DFT results

LAK run on NbW₂ (space group Fmmm, orthorhombic) finished: D(E) averaged from about 0.2 eV below to about 0.2 eV above E_F = 0.410 states/eV per atom, average Fermi velocity = 8.203 10⁵ m/s